{"compound": "Ag7Cu", "space_group": "Cmmm, #65", "system": "neutral silver vacancy (next to 12 Ag), supercell size: 32 atoms, chemical potential limit: Ag-rich", "method": "GGA-PBEsol", "energy of formation [eV]": 0.97}
{"compound": "Cd4Zn2S3Te3", "space_group": "P1, #1", "system": "neutral cadmium vacancy (site 3 of 4), 24-atom cell, chemical potentials of the pure elements", "method": "r²SCAN+rVV10", "energy of formation [eV]": 3.03}
{"compound": "Zr2Ti2CrN5", "space_group": "I4/mmm, #139", "system": "neutral nitrogen vacancy (next to 1 Cr, 1 Ti and 4 Zr), 50-atom cell, chemical potentials of the pure elements", "method": "SevenNet-0 (machine-learned potential)", "energy of formation [eV]": 2.45}
{"compound": "AuOCl", "space_group": "R-3", "system": "neutral Cl-on-Au antisite, 36-atom cell, from the pure elements", "method": "MACE-MPA-0 (machine-learned potential)", "energy of formation [eV]": 1.91}